RPBE//r²SCAN+rVV10 run on amorphous SiO2 surface bearing 4.1 OH groups per nm², reaction O-H* + O-VCl3* → (O)2VCl2* + HCl (later ligand exchange; following O-H* + VCl4 → O-VCl3* + HCl; the grafted V is bonded to one O and one OH of the surface), 1.45 nm² cell (remark: r2SCAN+rVV10 missed its lab check on barriers; one patch of a glass that a learned potential made) finished: activation energy = 0.81 eV, reverse barrier from the adsorbed products = 0.52 eV
ωB97X-D3(BJ) run on gaseous AlCl2(hmds), name: (bis(trimethylsilyl)amido)dichloroaluminium finished: zero-point energy = 6.362 eV
r²SCAN on HSE06 geometries run on wurtzite GaN (P63mc), fluorine-fluorine pair (FN–FN), charge +1, spin 1/2, about C1 symmetry, nucleus: F with 2 Ga at 1.88 to 2.11 Å, part of the defect, 2.91 Å from the atom with the most spin (remark: this charge is never the stable one; in a test radical the isotropic part was over 25% off the all-electron value) finished: Fermi contact hyperfine constant for ¹⁹F = 81.1 MHz, anisotropic hf coupling A_aniso of ¹⁹F (A∥ = A_iso + 2A_aniso) = 30.6 MHz
HSE06-D3(BJ)//r²SCAN+rVV10 run on Si(001) 2x1 (rest of the surface covered with Cl), reaction F* + H* → HF(g) (recombinative desorption) at the two atoms of one dimer (Si-F and Si-H), 2.36 nm² cell (remark: r2SCAN+rVV10 missed its lab check on barriers; the saddle may be that of another motion) finished: activation energy = 2.73 eV, reverse barrier from the adsorbed products = 0.12 eV, overall energy barrier including desorption (largest rise from any state to a subsequent one) = 3.03 eV
rev-vdW-DF2//r²SCAN+rVV10 run on bulk crystalline CaF2 (Fm-3m), etch reaction CaF2(s) + 2 HI(g) → CaI2(g) + 2 HF(g) (remark: only r2SCAN+rVV10 has a lab check's verdict) finished: ΔE_overall per atom removed = 3.81 eV
GGA-PBEsol run on wurtzite AlN with In on 16.7% of the cation sites and Gd on 16.7% of the cation sites, stress-free, one quasi-random Al32In8Gd8N48 cell, lowest unconstrained path found for polarization reversal in 48 formula units (remark: not checked against measurements) finished: activation barrier for ferroelectric switching = 64.1 meV per formula unit
HSE06 at r²SCAN's lattice run on bixbyite In2O3 (Ia-3), Si on In's site next to Ti on In's site, charge +2, C1 symmetry, local vibrational mode: the 3rd highest of 5 found about its light atoms (remark: its lab check passed, but had no case like this) finished: vibrational frequency in the harmonic approximation = 757 cm-1
r²SCAN+rVV10 run on individual Ti atom on the (100) surface of Rh (remark: this method missed its lab check on metal adatoms; the program warned about an electronic state) finished: ΔE_ads from the free atom (negative = exothermic) = -6.698 eV
HSE06 ΔSCF on r²SCAN geometries run on monoclinic HfO2 (P21/c), S on O's site next to S on O's site, charge 0, on the O site with 3 Hf at 2.04 to 2.14 Å, atom: Hf with 5 O at 2.07 to 2.31 Å and 2 S at 2.39 to 2.43 Å, 2.4 Å from the defect (remark: such values missed their lab check, which had only other elements; the frozen core may make Hf's shifts 10 to 20% too large) finished: binding-energy shift of the Hf 4f photoemission peak from its position in the defect-free material = -0.56 eV
optB86b-vdW on r²SCAN geometries run on MoP (P-6m2), rhenium diffusion via vacancies, on Mo's site, paired with a vacancy of Mo, rich limits set by the pure elements or spontaneous vacancies, ignoring other compounds (remark: the same calculation in r2SCAN missed its lab check; diffusion in real samples may be far faster) finished: E_a for diffusion, equilibrium c_v, Mo-rich = 6.07 eV, E_a for diffusion, equilibrium c_v, P-rich = 4.69 eV
HSE06 (partly with r²SCAN force constants) + T-matrix and Boltzmann transport run on beta-Si3N4 (P63/m), Bi on Si's site, charge -1, Bi relaxed off the site, like an interstitial beside a vacancy, no free-carrier scattering, averaged over directions (remark: the same calculation in r2SCAN missed its lab check on dopants that give free carriers; the defect's scattering is probably a little low; this method makes the pure crystal's conductivity far too high; a defect's relative effect may be much too large) finished: defect density threshold for 10% suppression of κ_ph at room temperature = 1.4e+18 per cm³, defect density threshold for 50% suppression of κ_ph at room temperature = 2.4e+19 per cm³
transition-state theory on RPBE//r²SCAN+rVV10 run on otherwise clean InP(111)A-2×2, reaction C2H5* → H* + C2H4(g) (β-hydride elimination; the group's β H atom goes to a surface P atom that is bonded to its site) at two bonded surface atoms (In-C2H5 and bare P), 1.80 nm² cell (remark: not checked against measurements) finished: log10 of the rate coefficient for crossing the barrier, in s⁻¹, at 400 °C = 3.4, log10 of the rate coefficient for crossing the barrier, in s⁻¹, at 550 °C = 5.1, log10 of the rate coefficient for crossing the barrier, in s⁻¹, at 700 °C = 6.3
PBEsol on r²SCAN geometries run on RuSi (Pm-3m), yttrium diffusion via vacancies, on Si's site, paired with a vacancy of Si, rich limits set by the pure elements or spontaneous vacancies, ignoring other compounds (remark: the same calculation in r2SCAN missed its lab check; diffusion in real samples may be far faster) finished: E_a for diffusion, equilibrium c_v, Ru-rich = 2.56 eV, E_a for diffusion, equilibrium c_v, Si-rich = 3.48 eV
ωB97M-V//r²SCAN+rVV10 run on fluorinated MgO(111), with 13.1 F per nm², reaction Mg* + 2 F* + CH4(g) → Mg vacancy + MgF(CH3)(g) + HF(g) at a top Mg atom (originally bonded to 3 O and 3 F), 1.22 nm² cell (remark: r2SCAN+rVV10 missed its lab check on which materials etch) finished: ΔE_overall per atom removed = 8.92 eV
harmonic transition-state theory on optB88-vdW//rev-vdW-DF2 run on reaction Al(N(CH3)2)2(EtCp)* → Al(N(CH3)2)2* + (EtCp)* on Al-terminated NiAl(100) (remark: the same calculation in rev-vdW-DF2 missed its lab check on barriers; the barrier may be far too high, as the path may not begin at the reactant's lowest pose; an earlier saddle may be higher; no saddle was found on the path) finished: log10 of the reverse reaction rate per site in s⁻¹ at unit coverages and 300 °C = 5.6, log10 γ at 300 °C, γ = reaction probability per gas-surface collision = 0.0
r²SCAN on r²SCAN+rVV10 geometries run on freestanding (001)-oriented ZrO2 thin film 6 cation layers thick, cut from the ferroelectric orthorhombic Pca2_1 phase, polar axis c, 1×2 cell, with 2 × (OH⁻ added on the positive face and H⁺ added on the negative face), doped with 2 Sc for Zr and 1 O vacancy per 53 Å² cell, dopants in the outermost cation layer at the polarization's negative face (remark: the same calculation in r2SCAN+rVV10 missed its lab check; the doped film is only metastable with the dopants in the middle; includes a lasting rearrangement of the host with the dopants in the middle; includes a rearrangement of a face with the dopants in the middle) finished: Sc dopant segregation energy from the center of the film (negative favors segregation) = -0.301 eV per Sc
HISS run on an O vacancy holding two H in amorphous Ga-Zn oxide (Ga:Zn = 1:5) (remark: a learned potential made the glass; not checked against measurements) finished: σ[ε(+2/0)], site-to-site = 0.36 eV, SD of the (+2/0) CTL over sites, with any downhill hop taken in both charge states = 0.35 eV
r2SCAN meta-GGA run on reduced-density amorphous InGaZnO4 (ρ = 5.24 g cm⁻³), O vacancy holding one H (charge 0; as H on metal; the missing O was bonded to 2 In and 2 Zn; nearest metals In at 2.0 Å, Zn at 2.2 Å, Zn at 2.2 Å, In at 2.2 Å and Ga at 2.7 Å) (remark: not checked against measurements; a learned potential made the glass; it may ionize in a larger cell; this form is never the stable one in HSE06) finished: overall ESR hyperfine broadening from In, Ga and H nuclei (standard deviation σ) = 64.9 mT, overall ESR hyperfine broadening from In, Ga and H nuclei (standard deviation σ, single dominant nucleus excluded) = 26.0 mT, participation ratio (PR) of the spin density as a fraction of a roughly 170-atom cell = 0.044
r²SCAN+rVV10 run on Mo(110) with no preadsorbed species, loss peak (mostly the rock of CH3 bonded to N) in the infrared difference spectrum (after less before, reacting groups only, field normal to the surface, 20 cm-1 line width) of the step NMe2* + H* → HNMe2 (earlier: HNMe2 dissociates at a bond to H), 1.1 nm² cell (remark: not checked against measurements; the product may have lower forms) finished: lost infrared intensity, normalised to one cell and quoted for a single line of matching height = 6.2 km/mol
GGA-PBEsol run on individual S atom on the (110) surface of Ta (remark: not checked against measurements) finished: ΔE_ads from the free atom (negative = exothermic) = -7.079 eV
RPBE//r²SCAN+rVV10 run on bare W(110) facet, reaction Me* + H* → CH4 (ligand's removal by adsorbed hydrogen; following CH4 → Me* + H*), 1.13 nm² cell (remark: not checked against measurements) finished: E_a from an intermediate = 1.38 eV, ΔE‡_rev, largest rise from a minimum to a saddle = 0.95 eV
r²SCAN+rVV10 run on hydroxylated alpha-Al2O3 (0001) carrying 15.3 × 10¹⁴ bridging OH/cm², band of the bend of CH bonded to two C and Ru (the 4th highest in wavenumber of 5 such; 2 modes per cell) at the reacting site after the step O-H* + Ru(EtCp)2 → O-Ru(EtCp)* + EtCpH, 1.4 nm² cell (remark: not checked against measurements; the product may have lower forms) finished: out-of-plane IR intensity per cell = 21 km/mol
r²SCAN+rVV10//rev-vdW-DF2 run on SiH3N(CH3)2_ad → N(CH3)2_ad + SiH3_ad on Br-precovered TaSi2(10-12) (Si-term., 7.9 Br_ad/nm²), 1.53 nm² cell (remark: the same calculation in rev-vdW-DF2 missed its lab check on clean surfaces' barriers; the surface itself rearranges; an adsorbed state may be short-lived; it may split as it lands; the layer has a lower arrangement that the search missed; the saddle has no imaginary mode on a rigid slab; the layer rearranges into a higher form than its reference, and a lower one may exist; may include a further rebuilding of the surface; a lower path, on which other bonds change too, may exist) finished: activation energy from the adsorbed reactant = 3.66 eV
PBEsol on HSE06 geometries run on β-Ga2O3 (C2/m), iron-magnesium pair (FeGa–MgGa), charge 0, spin 2, on the Ga site with 6 O at a mean 2.00 Å and the Ga site with 6 O at a mean 2.00 Å, about C1 symmetry, nucleus: Ga with 4 O at 1.82 to 1.88 Å, 3.33 Å from the atom with the most spin finished: ⁶⁹Ga quadrupolar coupling constant C_Q = 17.7 MHz, N↑ − N↓ in the atom's Voronoi cell = 0.009 electrons